formula  space group  case  method  remark  surface energy σ [J/m²]
Ru₃CuAl₂  P3̄m1  (101̄0) facet, 14.5-Å-thick slab  rev-vdW-DF2  doubtful: it includes the strain energy of another functional's geometry  2.4
TaW₄Mo₄  I4/mmm  (100) facet, 9.5-Å-thick slab  PBEsol  -  3.9